formula	case	method	remark	net Ir gain per ALD cycle at a substrate temperature of 400 °C [atoms/nm²]
thermal ALD of Ir on Ir(211) from IrCp(CO)2, then N2H4	doses: 10 Pa for 2 s then 100 Pa for 10 s, with 5 s purges	a mean-field microkinetic model on r²SCAN+rVV10//rev-vdW-DF2 (worse than guessing on published processes)	this model missed its lab check; every site acts as a step edge in the model; the precursor already loosens a ligand as it lands; the model has no sink for the precursor's carbon, so any that stays limits growth; self-limited growth	5.1